Computed values

At the r2SCAN level, an O atom (bonded to 1 In, 2 Ga and 1 Zn; 3.63 Å from the defect) at interstitial H (charge +1; as a hydroxyl; nearest metals Ga at 2.3 Å, Zn at 2.6 Å, Zn at 2.7 Å, Ga at 2.9 Å and In at 3.1 Å) in low-density amorphous structure of InGaZnO4 at 5.53 grams per cubic centimetre (remark: such values missed their lab check; a learned potential made the glass) shows a ¹⁷O NMR quadrupolar coupling parameter C_Q of -2.92 MHz and an asymmetry parameter η of the electric field gradient tensor of 0.83.